Task: estimate the RPBE ΔSCF on r2SCAN+rVV10 geometries result for a surface W atom (bonded to 10 W, and to N of the adsorbate; 0.1 Å above the adsorbate-free surface's top heavy atom; one of 2 alike) beside intact adsorbed NH2 on bare W(110) surface (surface coverage 0.88 nm⁻²) (remark: its lab check passed, but had no case like this; at best metastable, as a reacted form is lower).
Answer: W 4f7/2 core-level binding energy relative to EF (calibrated against one experimental peak) 31.29 eV and W 4f7/2 chemical shift referenced to the substrate's own W 4f7/2 line -0.10 eV

Q: What does r2SCAN ΔSCF on r2SCAN+rVV10 geometries give for a W atom (in C10H24N3W; bonded to 3 N, and to Mo of the surface) of reacted W(NtBu)2(NMe2)2 (split into C10H24N3W (on Mo) and C2H6N (on Mo)) on bare Mo(110) surface (surface coverage 0.65 nm⁻²) (remark: its lab check passed, but had no case like this; its calibration, in a metal, may not carry over; other products may be lower; less sure for a transition metal in a compound)?
A: The W 4f7/2 core-level binding energy relative to EF (calibrated against one experimental peak) is 31.94 eV.